First-principles data

GeSiC2 in P3m1, -1% biaxial strain in the (0001) plane by DFT-PBE => calculated band-gap energy 1.64 eV